| Formula | Space group | System | Functional | Remark | Result |
|---|---|---|---|---|---|
| MgSn(BO3)2 | R-3, no. 148 | - | r²SCAN | - | B–O nearest-neighbor distance 1.38 angstrom; Sn–O nearest-neighbor distance 2.07 angstrom; Mg–O nearest-neighbor distance 2.11 angstrom |
| Gd3CoNi | C2/m, no. 12 | (20-1) slab, top layer Gd, then Gd and Co | r²SCAN | - | specific surface energy 0.88 J/m2 |
| BaC2O4·2H2O | P21/c, no. 14 | neutral point defect V_O, site 4e at 0.35 0.25 0.85, O-rich | r2SCAN+rVV10 | - | E_form 3.65 eV |
| Cs3SbS3 | P213, no. 198 | (100) slab, top layer S, then 2 Cs | r2SCAN+rVV10 | - | filled surface-state position with respect to the VB maximum 0.18 eV; mean of the two principal surface stresses (tension positive) 0.3 N/m |
| Rb2PdF6 | Fm-3m, no. 225 | point defect Sr_Rb, in the growth that favours it most | r2SCAN with HSE06 band edges | further charges may be stable; Its formation energy is below zero at every Fermi level, so either the crystal takes up this defect in bulk, or a competing phase that would limit it isn't listed | formation energy with the Fermi level at midgap -0.12 eV |
| Ca2B6O11 | P21/c, no. 14 | point defect H_i | HSE | - | trap level Et − Ev (+/-) 3.88 eV; trap depth Ec − Et (+/-) 3.64 eV |
| Cr4GeTe8 | F-43m, no. 216 | (111) slab, top layer a half layer of Cr, then 3 Te | r2SCAN+rVV10 | - | work function 4.90 eV |
| FeRh4Ge2 | R-3m, no. 166 | (0001) slab, top layer Rh, then Ge | r²SCAN | - | vertical relaxation of surface rhodium (negative towards the centre of the slab) -0.11 angstrom |